DFT results

| Compound | System | Functional | Remark | ²⁹Si isotropic hyperfine coupling constant [MHz] | Axial component b of the ²⁹Si hyperfine tensor (A∥ = a + 2b) [MHz] |
|---|---|---|---|---|---|
| 4H-silicon carbide | ruthenium interstitial, 4H polytype, charge +1, spin 1/2, about Cs symmetry, nucleus: Si with 4 C at 1.84 to 1.88 Å, 4.01 Å from the atom with the most spin | DD-PBE0 on HSE06 geometries | the isotropic part lacks core polarization | -64.8 | -5.77 |